Computed values

According to DFT-PBEsol, Ca3S2Se (P-6m2) has a heat of formation of -2.08 eV atom⁻¹.